According to HSE06 on r²SCAN+rVV10 geometries, a free-standing (110) film of 8 cation layers cut from polar orthorhombic (Pca21) HfO2 (polar axis c, with 1 × (3 O replaced by 2 N) on each face per 36 Å² cell) (remark: not checked against measurements; the k-mesh can miss a band edge) has an electron affinity (from the bulk band edge, mean of both faces) of 0.57 eV.